DFT results

CsBrF2 (Pnnm), (010) biaxial strain, ε = +1% by r2SCAN → E_strain 0.359 meV/atom, mean in-plane stress σ∥ (positive = tensile) 0.204 GPa
CuS (P63mc), (0001) biaxial strain, ε = +1.2% by PET-OMat-S (machine-learned potential) → E_strain 1.716 meV/atom, mean in-plane stress σ∥ (positive = tensile) 1.311 GPa
In2Ba2O5 (Ima2), (001) biaxial strain, ε = -1% by r2SCAN → E_strain 2.045 meV/atom, mean in-plane stress σ∥ (positive = tensile) -1.950 GPa
LuNaS2 (R-3m), (0001) biaxial strain, ε = +1.5% by PET-MAD-S 1.6 (machine-learned potential) → E_strain 3.925 meV/atom, mean in-plane stress σ∥ (positive = tensile) 1.908 GPa
Mo3S3Se2Te (P3m1), -0.8% uniaxial strain along [1-100] by LDA → E_strain 0.710 meV/atom, σ_uniaxial (tensile > 0) -1.547 GPa
Ga3In2P4Sb (R3m), (0001) biaxial strain, ε = +0.8% by r2SCAN → E_strain 1.445 meV/atom, mean in-plane stress σ∥ (positive = tensile) 1.182 GPa
GaIn2NaI4 (P2/m), +1.5% [001] uniaxial strain by r2SCAN → E_strain 0.378 meV/atom, σ_uniaxial (tensile > 0) 0.212 GPa
SnCsH (Ama2), shear strain of +2.25% between the [010] and [100] directions by PET-MAD-S 1.6 (machine-learned potential) → E_strain 0.290 meV/atom, τ 0.115 GPa
calcium ferrite-type In2SrO4, (001) biaxial strain, ε = +0.8% by PBEsol → E_strain 1.255 meV/atom, mean in-plane stress σ∥ (positive = tensile) 1.889 GPa
Ga3P2As (P3m1), (0001) biaxial strain, ε = -2.25% by WC → E_strain 12.94 meV/atom, mean in-plane stress σ∥ (positive = tensile) -4.443 GPa
AgCuB2S2Se2 (C2), (010) biaxial strain, ε∥ = +1.6%, ε⊥ = 0 by LDA → E_strain 5.994 meV/atom, mean in-plane stress σ∥ (positive = tensile) 3.655 GPa
MoSTe (R3m), (0001) biaxial strain, ε = -1% by r2SCAN+D3(BJ) → E_strain 3.027 meV/atom, mean in-plane stress σ∥ (positive = tensile) -2.193 GPa
orthorhombic CaGeO3 perovskite, (100) biaxial strain, ε = -2.25% by PBEsol → E_strain 12.53 meV/atom, mean in-plane stress σ∥ (positive = tensile) -8.822 GPa
CuAu-ordered InCuS2, (001) biaxial strain, ε = +1% by PBEsol → E_strain 0.975 meV/atom, mean in-plane stress σ∥ (positive = tensile) 0.761 GPa
B2PAs (P-4m2), shear strain of +4.5% between the [100] and [001] directions by PET-MAD-S 1.6 (machine-learned potential) → E_strain 13.14 meV/atom, τ 7.387 GPa
TlTeS (P1), (001) biaxial strain, ε∥ = +2.25%, ε⊥ = 0 by r2SCAN+SOC → E_strain 3.209 meV/atom, mean in-plane stress σ∥ (positive = tensile) 0.676 GPa